Calculated properties

The etch step (*O)SiF3 + HF(g) → *OH + SiF4(g) (HF breaking the last Si-O back bond; once the site has reacted with 2 HF) on OH-covered amorphous SiO2 (4.1 nm⁻²) (one Si at the site coordinated before the step to F at 1.57, 1.57 and 1.57 Å and O at 1.59 Å, 1.45 nm² simulation cell) was studied in r2SCAN+rVV10 (remark: not checked against measurements; a better way to the gas may need less; one patch of a glass that a learned potential made; one site of one small amorphous model; the surface is metastable, as it has a lower form), where its energy to desorb the gaseous product equals 0.42 eV.

The reaction SnH2* → Sn* + H2(g) (elimination from an adsorbed fragment; the group's H leaves with one of its own H atoms) bridging neighbouring atoms of two dimers in one row (Ge and Ge) on otherwise clean silicon (001)-(2×1) surface whose top atomic layer is germanium (cell cross-section 2.36 nm² parallel to the surface) was studied in RPBE//r2SCAN+rVV10 (remark: not checked against measurements; the surface rearranged as it relaxed), where its desorption energy of the volatile product equals -0.02 eV.

The etch step *OH + *OH → *O + H2O(g) (H2O forming from OH and a neighbouring OH; once the site has reacted with 2 HF) on bare alpha-Al2O3(0001) (simulation cell with a 1.37 nm² cross-section parallel to the surface) was studied in ωB97M-V//r2SCAN+rVV10 (remark: not checked against measurements; a better way to the gas may need less), where its energy to desorb the gaseous product equals 1.36 eV.

Within HSE06-D3(BJ)//r2SCAN+rVV10, the reaction N-H* + SiMe3(NEt2) → N-SiMe3* + HNEt2 (first ligand exchange) on β-Si3N4(0001), surface coverage 6.0 NH2 nm⁻² and 6.0 NH nm⁻² (cell cross-section 1.50 nm² parallel to the surface) (remark: not checked against measurements; includes a rearrangement after desorption; the by-product is still bonded) is found to have a desorption energy of the volatile product of -1.54 eV.

The etch step (*Si)SiCl3 + Cl(g) → *Si• + SiCl4(g) (Cl• breaking the last Si-Si back bond; once the site has reacted with 2 Cl2; Ge in place of one of the site's Si neighbours) on Si(100)-(2×1), with one Cl on each dimer atom (1.18 nm² cell) was studied in HSE06-D3(BJ)//r2SCAN+rVV10 (remark: not checked against measurements; includes the strain of a crowded layer), where its energy to desorb the gaseous product equals 0.41 eV.

Within r2SCAN+rVV10, the etch step *Hf + *NH2 + HBr(g) → *Hf-Br + NH3(g) (HBr turning NH2 into NH3) on aminated (001) surface of monoclinic HfO2, with 3.8 bridging NH2 and 3.8 bridging OH per nm² (simulation cell with a 1.06 nm² cross-section parallel to the surface) (remark: not checked against measurements; a better way to the gas may need less; the surface is metastable, as it has a lower form) is found to have an energy to desorb the gaseous product of 1.24 eV.